Task: estimate the r2SCAN+rVV10 result for a surface N atom (bonded to 4 Al; 0.1 Å below the adsorbate-free surface's top heavy atom; one of 2 alike) beside reacted hexafluorobutadiene (split into 3 × F (on Al) and C4F3 (on Al and N)) on clean AlN(10$\bar{1}$0) surface (adsorbate coverage of 1.08 per nm²) (remark: other products may be lower).
Answer: shortest bond length N-Al 1.84 Å and longest bond length N-Al 1.93 Å

Task: estimate the BEEF-vdW on rescaled rev-vdW-DF2 geometries result for a single magnesium solute atom on a substitutional site 4.4 Å below the (10$\bar{1}$1) surface of ruthenium (remark: the same calculation in rev-vdW-DF2 missed its lab check on pure metals).
Answer: substitution energy (Mg taken from solid Mg, Ru returned to solid Ru) 0.54 eV

Task: estimate the DFT-r2SCAN result for a Zn atom (bonded to 5 O; to 4 O without the defect; 3.02 Å from the defect) at an O vacancy (charge +2; the missing O was bonded to 2 In and 2 Zn; nearest metals In at 2.2 Å, Zn at 2.3 Å, Zn at 2.5 Å, In at 2.7 Å and Zn at 2.9 Å) in amorphous In-Zn oxide (In:Zn = 1:1) (remark: such values missed their lab check; a learned potential made the glass; includes a lasting rearrangement of the glass).
Answer: quadrupole coupling C_Q of ⁶⁷Zn -20.0 MHz and field-gradient asymmetry η 0.49

Q: What does DFT-HSE06 give for the chlorine–scandium complex ($\mathrm{Cl_{C}}$–$\mathrm{Sc_{Si}}$) in 4H-carborundum (4H polytype, charge +1, spin 1/2, on the quasi-cubic site of C and the quasi-cubic site of Si, about Cs symmetry, nucleus: Cl with 3 Si at 2.24 to 2.53 Å and 1 Sc at 2.49 Å, part of the defect, 2.53 Å from the atom with the most spin)?
A: The net spin on the atom (in its Voronoi cell) is 0.024 electrons, the net s spin on the atom (in its PAW sphere) is 0.008 electrons, the net p spin on the atom (in its PAW sphere) is 0.004 electrons and the net d spin on the atom (in its PAW sphere) is 0.003 electrons.

Q: What does optB88-vdW//rev-vdW-DF2 give for the C(CHCH$_3$)CHCHCHCH ring adsorbed on Co/Si-terminated CoSi$_2$(110) (remark: the same calculation in rev-vdW-DF2 missed its lab check)?
A: The adsorption energy (negative if bound) is -2.15 eV and the formation energy (against CH4(g) and H2(g)) is 6.07 eV.

Q: What does LAK on r2SCAN geometries give for a Zn atom (bonded to 4 O; to 5 O without the defect; 2.36 Å from the defect) at an O vacancy (charge +2; the missing O was bonded to 1 In and 2 Zn; nearest metals Zn at 2.0 Å, In at 2.2 Å, Zn at 2.4 Å, Ga at 2.7 Å and Ga at 2.7 Å) in amorphous form of InGaZnO$_4$ (remark: such values missed their lab check; a learned potential made the glass)?
A: The quadrupole coupling C_Q of ⁶⁷Zn is -13.7 MHz.

Q: What does PBEsol on r2SCAN+rVV10 geometries give for a short-circuited RuAl(110)/Hf$_{0.5}$Zr$_{0.5}$O$_2$(001)/RuAl(110) capacitor with a ferroelectric Pca2_1 film (8 cation planes thick, ordered alloy, CsCl-type RuAl strained to fit the film, abrupt single-domain model, polarization counted from cubic fluorite, with 1 O added for each outermost cation at its top interface, at the top electrode) (remark: the same calculation in r2SCAN+rVV10 missed its lab check; an electrode reconstructed; includes any change in the interface's bonding)?
A: The change in the electron barrier on polarization switching (pointing away from the electrode minus toward it) is 0.10 eV.

Task: estimate the r2SCAN+rVV10 result for zinc blende AlN with In on 16.7% of the cation sites and La on 16.7% of the cation sites (stress-free, one quasi-random Al32In8La8N48 cell).
Answer: mean Bader charge of Al 2.48 e, mean Bader charge of La 1.80 e, mean Bader charge of In 1.48 e and mean Bader charge of N -2.20 e

Task: estimate the r2SCAN on r2SCAN+rVV10 geometries result for a Si atom (in Cl4Si2; bonded to 3 Cl and Si) of reacted Si2Cl6 (split into Cl4Si2 (on O) and 2 × Cl (on Hf)) on ($\bar{1}$11)-oriented monoclinic HfO$_2$ with a hydroxylated surface holding 2.3 terminal OH, 2.3 bridged OH and 2.3 H$_2$O per square nanometre (adsorbate coverage of 0.76 per nm²) (remark: other products may be lower).
Answer: Bader charge of Si (ground state) 2.06 e, Bader charge of Si (with the core hole, counting its charge) 1.37 e and adsorbate's gain of Bader electrons with the core hole (which overstates the charge transfer) 0.18

Task: estimate the r2SCAN+rVV10 result for WOCl$_4$ on NH-covered TiN(111) (θ = 1 ML NH, next-layer N sites) (molecular adsorbate, areal density 1.08 nm⁻²) (remark: an idealized termination).
Answer: net Bader charge on the adsorbate -0.84 e, work function change on adsorption 3.17 eV and magnitude of the adsorbate's Hirshfeld spin moment 0.98 μB

Q: What does r2SCAN-D4//ωB97X-D3(BJ) give for the gas-phase dissociation Zr(SiMe3)(OMe)3 → Zr(OMe)3 + SiMe3 (remark: not checked against measurements)?
A: The bond dissociation energy at 0 K is 2.32 eV.

Task: estimate the optB88-vdW on rev-vdW-DF2 geometries result for an ordered monolayer of the carboxylic acid C9H18O2 (R-COOH → RCOO* + ½ H2, R = octyl) on pristine TiC(100) (surface density 4.29 molecules per nm², 2 in each cell) (remark: not checked against measurements).
Answer: reaction energy per molecule (from the uncoated surface and the gas, negative if favourable) -2.07 eV

Q: What does transition-state theory on r2SCAN+rVV10 give for one Cl2 molecule in amorphous GeS2 (remark: not checked against measurements; a learned potential made the glass; may hold only below about 10^3 Pa; for the intact gas, which may also react with the glass; uncertain by an order of magnitude or more; a real film may be far more permeable; in some cells the gas reacts beyond the saddle, or the barrier is only a lower bound for its path, or one of the path's saddles is unconfirmed, so the barrier may be too low)?
A: The log10 of the permeability in mol/(m s Pa) (dilute gas, 25 °C, median over 5 cells) is -26.6.

Q: What does ωB97M-V/SMD//B3LYP-D4 give for the aqueous cleavage of the Si-Ge bond of Si(OH)-Ge at a corner of a ten-atom cage cut from silicon and capped with H, as on a (111) face, with Si elsewhere (a cluster model of SiGe) by OH⁻ (extra explicit H2O: 3, etchant: 1 mol/L, pathway: direct, no adduct) (remark: this method missed its lab check)?
A: The Gibbs energy of the reactant complex relative to the separated reactants (25 °C) is -18.1 kJ/mol, the Gibbs energy of the first transition state relative to the separated reactants (Si-O forms, Si-Ge breaks and H transfer, 25 °C) is 41.4 kJ/mol, the Gibbs energy of the intermediate relative to the separated reactants (with the bond broken and a new group on the center, 25 °C) is -21.5 kJ/mol, the Gibbs energy of the second transition state relative to the separated reactants (H transfer, 25 °C) is 4.0 kJ/mol and the Gibbs energy of the product complex relative to the separated reactants (25 °C) is -67.8 kJ/mol.

Task: estimate the rev-vdW-DF2//r2SCAN+rVV10 result for the etch step (*Si)2(*SiBr)SiBr + H2O(g) + H2O(g) → (*Si)2(*SiBr)Si(OH) + HBr(g) + H2O(g) (H2O replacing Br, with a second H2O as the proton's relay) on silicon (100) surface in the 2×1 reconstruction with one bromine atom at each end of every dimer (cell area 1.18 nm²) (remark: not checked against measurements).
Answer: co-adsorption energy of both molecules before reaction (negative if bound) -0.57 eV, reaction energy (from the separated reactants to the separated products) 0.18 eV, reaction energy (from the separated reactants to the adsorbed products, before desorption) -0.57 eV and desorption energy of both gaseous products 0.75 eV

Task: estimate the HSE06 on r2SCAN geometries result for AlAs (space group F-43m) doped with 6.8×10²⁰ cm⁻³ Cd occupying 3.12% of the Al sublattice (periodically repeated neutral dopants, lattice constants fixed at the undoped r2SCAN values, no SOC) (remark: not checked against measurements).
Answer: number of free holes per dopant 1 and theoretical band gap of the undoped host 2.086 eV

Task: estimate the r2SCAN+rVV10 on rescaled PBEsol geometries result for adsorbed atomic H on the (111) surface of Al (Fm-3m) (unreconstructed, with the B step (close-packed, with a triangular microfacet), on the vicinal (332) surface with terraces 13.1 Å wide, one H per 8.5 Å of step) (remark: this method missed its lab check).
Answer: binding energy to the step (from its best terrace site to its best step site, positive if it gathers at steps) 0.23 eV, change in the step energy per length (on moving the H from the terrace to the step) -27 meV/Å, log10 of the ratio of its best step site's occupancy to its best terrace site's (dilute Boltzmann estimate at 25 °C) 3.9, log10 of the ratio of its best step site's occupancy to its best terrace site's (dilute Boltzmann estimate at 200 °C) 2.4 and log10 of the ratio of its best step site's occupancy to its best terrace site's (dilute Boltzmann estimate at 400 °C) 1.7

Task: estimate the DFT-r2SCAN result for Be-doped 4H-SiC (P6₃mc, 3.0×10²¹ cm⁻³, 6.25% of C sites substituted) (dopants: neutral and periodic, site: quasi-cubic, neighbors: 4 Si, lattice: undoped r2SCAN, site symmetry: 3m, SOC: off) (remark: not checked against measurements; another form is close in energy, and other methods may prefer it; the moment in the relaxation may come from a coarse k-mesh).
Answer: magnetic moment per dopant 0.27 μB

Q: What does r2SCAN+rVV10//rev-vdW-DF2 give for the elementary step *CH$_3$CHC → *CH$_2$CHC + *H on the Si/Ti-terminated (131) facet of TiSi$_2$ (C54 structure, a < b < c) (remark: the same calculation in rev-vdW-DF2 missed its lab check)?
A: The activation barrier from the adsorbed reactant is 0.36 eV.

Task: estimate the binary-encounter-Bethe (BEB) theory on G0W0 levels//ωB97X-D3(BJ) result for gaseous CH2FCH2 (name: 2-fluoroethyl radical) (remark: not checked against measurements).
Answer: electron energy at the peak of the ionization cross section 88 eV

Q: What does DFT-r2SCAN give for an O atom (neighbours Zn at 1.95 Å (which has 4 O), In at 2.11 Å (5 O), In at 2.15 Å (5 O); 2.57 Å from the defect) at interstitial H (charge -1; as H on metal; nearest metals In at 1.8 Å, In at 2.3 Å, In at 2.7 Å, In at 3.0 Å and Ga at 3.2 Å) in amorphous In-Ga-Zn oxide (In:Ga:Zn = 3:1:1) (remark: not checked against measurements; a learned potential made the glass; usually not the lowest form at this charge; without the cell's charged background, about 0.2 eV higher per unit of positive charge; with the core hole its sign may differ)?
A: The initial-state O 1s binding-energy shift (relative to its element's mean in the defect-free film) is -0.50 eV and the initial-state O 1s binding-energy shift (relative to the same atom without the defect) is -0.78 eV.

Q: What does r2SCAN ΔSCF on r2SCAN+rVV10 geometries give for a C atom (bonded to N and 3 C; one of 2 alike) of intact adsorbed W(NtBu)2(NMe2)2 on clean MgO(100) surface (adsorbate coverage of 0.57 per nm²) (remark: its lab check passed, but had no case like this)?
A: The core-level C 1s binding energy (from the vacuum level of the adsorbate-free surface, calibrated to one measured line) is 290.72 eV.

Q: What does r2SCAN ΔSCF give for B on Ga's site next to interstitial N in wurtzite GaN (P63mc) (charge +3, atom: Ga with 4 N at 1.90 to 2.45 Å, 3.3 Å from the defect) (remark: such values missed their lab check, which had only other elements)?
A: The core-level Ga 2p binding-energy shift (relative to the perfect crystal) is 1.60 eV, the initial-state part of the Ga 2p shift (relative to the perfect crystal) is 1.67 eV and the final-state (screening) part of the Ga 2p shift (relative to the perfect crystal) is -0.07 eV.

Q: What does harmonic transition-state theory on rev-vdW-DF2 give for the reaction Mo(C6H6)* → Mo(cyclo[CCHCHCHCHCH])* + H* on Si-terminated Mo3Si(110) precovered with 17.7 Si per nm² (supercell area of 1.35 nm²) (remark: this method missed its lab check on clean surfaces' barriers; the surface itself rearranges; the layer rearranges into a lower form than its reference; the barrier may be far too high, as the path may not begin at the reactant's lowest pose; the search may have missed a lower arrangement of the layer; the barrier may be too low, as DFT didn't follow the whole path)?
A: The log10 of the backward rate constant in s⁻¹ (300 °C, per site at unit coverages) is -0.1.